crystal  space group  theory  result
MnGeF6  P-1  HSE06  electron effective mass 0.57 electron masses
In3GaP4  I-42m  BEEF-vdW  elastic constant C33 92.44 GPa; elastic constant C44 45.37 GPa; Poisson's ratio (Hill average) 0.262; Vickers hardness (empirical estimate) 5.238 GPa; longitudinal speed of sound in a polycrystal 4.928 km/s; transverse speed of sound in a polycrystal 2.797 km/s